{"compound": "SiBCN (amorphous, 8 at% H, model formula Si28B24N54C8H10)", "system": "reaction Si-N + HBr → Si-Br + H-N of one molecule with one Si-N bond, at one 1.77 Å bond picked for a low transition state and for a low product, with the attacked Si bonded to 3 N and 1 C, and the leaving N to 1 H, 1 B and 1 Si at angles of 108° and 146° to the bond", "method": "r2SCAN+rVV10", "remark": "the glass is a bond-switching model; other bonds change too; this glass's gap and easiest reactions may be those of defects; the molecule splits at another bond first", "change in zero-point energy on reaction (from the free molecule and the empty glass) [eV]": 0.23}
{"compound": "gaseous InH2F", "system": "name: fluorodihydridoindium", "method": "binary-encounter-Bethe (BEB) theory on G0W0 levels//ωB97X-D3(BJ)", "remark": "not checked against measurements", "total electron ionization cross section at 12 eV [Å²]": 0.0428, "total electron ionization cross section at 15 eV [Å²]": 0.570, "total electron ionization cross section at 20 eV [Å²]": 1.76, "total electron ionization cross section at 30 eV [Å²]": 3.50, "total electron ionization cross section at 50 eV [Å²]": 5.34, "total electron ionization cross section at 70 eV [Å²]": 5.97}
{"compound": "indium gallium oxide (amorphous, 1 In per 1 Ga)", "system": "O atom (bonded to 2 In and 1 Ga; 2.93 Å from the defect) at an O vacancy (charge 0; the missing O was bonded to 1 In and 2 Ga; nearest metals In at 1.3 Å, Ga at 1.6 Å, In at 3.5 Å, Ga at 3.5 Å and Ga at 3.5 Å)", "method": "HSE06 on r2SCAN geometries", "remark": "such values missed their lab check; a learned potential made the glass; includes a lasting rearrangement of the glass", "nuclear quadrupole coupling constant C_Q of ¹⁷O [MHz]": 5.26}
{"compound": "atomic H on MeCp-precovered (1.9 nm⁻²) Rh(111)", "system": "surface cell area 1.57 nm²", "method": "rev-vdW-DF2", "remark": "this method missed its lab check on clean surfaces; the clean surface's cell may differ in width", "weakening of adsorption relative to the clean surface (positive if weaker) [eV]": 0.03}
{"compound": "Ge4 S3 Se1", "space_group": "#2", "system": "N_Se defect, ordered alloy, at the chemical-potential limit that minimizes the defect formation energy, μ_N = -1.03 eV and μ_Se = -0.48 eV referenced to the elements", "method": "r2SCAN+rVV10 with HSE06 band edges", "remark": "not checked against measurements", "charge-state 0 formation energy (E_F at the VB maximum) [eV]": 2.36, "charge-state -1 formation energy (E_F at the VB maximum) [eV]": 2.56, "defect formation energy with E_F halfway between the VBM and CBM [eV]": 1.75}
{"compound": "β-gallium oxide", "system": "Si_i defect, 1E20 defects/cc, defect charge +4, free-carrier scattering off", "method": "HSE06 (partly with r2SCAN force constants) + T-matrix and Boltzmann transport", "remark": "the same calculation in r2SCAN missed its lab check on dopants that give free carriers; the defect's scattering is probably a little low; the longest shear waves are probably too slow; rough, as a distortion around the defect is nearly unstable", "mean phonon-defect scattering rate τ⁻¹ at a frequency of 1 THz [ns⁻¹]": 240}
{"compound": "amorphous HfF4", "system": "ligand transfer F* + TiCl4 → Cl* + TiFCl3, which hands Cl to a top Hf atom (originally bonded to 6 F), 1.39 nm² cell", "method": "transition-state theory on rev-vdW-DF2//r2SCAN+rVV10", "remark": "r2SCAN+rVV10 missed its lab check on barriers; a higher saddle may lie on the way; a lower path may exist; one site of one small amorphous model; the products lie above the transition state", "log10 of the pseudo-first-order rate constant in s⁻¹ per free site, from the gas at 1 Torr and 250 °C": 3.8, "log10 of the pseudo-first-order rate constant in s⁻¹ per free site, from the gas at 1 Torr and 350 °C": 3.2, "log10 of the rate constant (s⁻¹) from the adsorbed state at 150 °C": 11.2, "log10 of the rate constant (s⁻¹) from the adsorbed state at 250 °C": 11.4, "log10 of the rate constant (s⁻¹) from the adsorbed state at 350 °C": 11.5}
{"compound": "magnesium oxide (MgO)", "space_group": "#225", "system": "Pd_Mg defect, charge -1, spin 1/2, about D4h symmetry, nucleus: Pd with 6 O at 2.24 to 2.38 Å, part of the defect and with the most spin", "method": "DD-PBE0 on HSE06 geometries", "net spin within the atom's Voronoi cell [electrons]": 0.800}
{"compound": "insertion reaction MoO2Cl2 + SiHCl → MoO2(SiHCl2)Cl in the gas phase", "method": "PBE0-D3(BJ)//ωB97X-D3(BJ)", "remark": "the same calculation in ωB97M-V missed its lab check on transition metals' reaction enthalpies; a species has a lower, rearranged form", "Δ_rH(298 K) [kJ/mol]": -179.9}
{"compound": "reaction Ru(chd)(CO)3* → Ru(CO)3* + chd* on Al-terminated RuAl(100) precovered with 22.3 Ru per nm²", "system": "1.61 nm² cell, chd: 1,3-cyclohexadiene", "method": "rev-vdW-DF2", "remark": "the barrier may be too high, as the path starts above the reactants' lowest state; the program warned about an electronic state; the search may have missed a lower arrangement of the layer", "Ru–C distance in the transition state, breaking bond [Å]": 2.47, "imaginary frequency of the transition state (magnitude, rigid slab) [cm-1]": 112, "Bader charge on the adsorbate in the transition state (net) [e]": -1.22, "ZPE correction to the forward barrier [eV]": 0.03}
{"compound": "rocksalt lead sulfide", "system": "Ge_S defect", "method": "DD-RSH-CAM", "remark": "spin-orbit coupling matters here, and is left out; a lower state may be missing; this method missed its lab check", "charge-state transition level (2−/−) referenced to the VBM [eV]": 0.10, "charge-state transition level (2−/−) under the CBM [eV]": 0.49}
{"compound": "bond scission in CoH(PF3)4* yielding Co(PF3)4* + H* on Si-terminated CoSi2(111) after adsorption of an additional 6.1 Si atoms nm⁻²", "system": "surface cell area 1.49 nm²", "method": "r2SCAN+rVV10//rev-vdW-DF2", "remark": "the same calculation in rev-vdW-DF2 missed its lab check on clean surfaces' barriers; the barrier may be too low, as DFT didn't follow the whole path", "energy barrier for the surface reaction from the adsorbed initial state [eV]": 0.54, "saddle-point energy with respect to the gaseous reactant [eV]": -0.21}
{"compound": "amorphous phase of In-Ga-Zn-O with 2:2:1 cation stoichiometry", "system": "Zn atom (bonded to 4 O; 2.98 Å from the defect) at interstitial H (charge +1; as a hydroxyl; nearest metals In at 2.7 Å, Zn at 2.9 Å, In at 3.0 Å, Zn at 3.0 Å and In at 3.0 Å)", "method": "r2SCAN", "remark": "not checked against measurements; a learned potential made the glass; includes a lasting rearrangement of the glass; without the cell's charged background, about 0.2 eV higher per unit of positive charge; with the core hole its sign may differ", "initial-state chemical shift of the Zn 1s binding energy from its mean in the defect-free film [eV]": 0.20, "defect-induced initial-state shift in the Zn 1s binding energy of the same atom [eV]": -0.01}
{"compound": "Al8 Mo3", "space_group": "#12", "system": "nearest-neighbor V_Al–C_i pair, Al(4i) vacancy, first neighbor Al at 2.68 Å, β = 101°", "method": "RPBE", "remark": "not checked against measurements; it's magnetic in only some functionals", "relative formation energy of C (most stable site = 0) under extreme Al-rich conditions, at which a native defect forms at no energy cost [eV]": 1.64, "relative formation energy of C (most stable site = 0) under extreme Mo-rich conditions, at which a native defect forms at no energy cost [eV]": 0.75, "formation energy relative to the most stable C site, at the midpoint of the chemical potential range [eV]": 1.20}
{"compound": "OH adsorbed on bare rutile-phase GeO2(110)", "system": "molecularly adsorbed at 0.93 per nm²", "method": "r2SCAN+rVV10", "remark": "not checked against measurements; a self-trapped state could be lower; the gap nearly closes, so it's sensitive to the cell and method; depends on the slab's thickness", "binding energy to the surface (negative if bound) [eV]": -1.39}
{"compound": "reaction 5 MoCl5(g) + 37 SiHCl3(g) → Mo5Si3(s) + 34 SiCl4(g) + 37/2 H2(g)", "method": "rev-vdW-DF2", "remark": "this method missed its lab check, putting depositions too far uphill", "reaction energy (electronic) [eV]": -18.12, "reaction free energy at 200 °C with each gas at 1 bar [eV]": -20.82, "reaction free energy at 300 °C with each gas at 1 bar [eV]": -21.22, "reaction free energy at 400 °C with each gas at 1 bar [eV]": -21.64}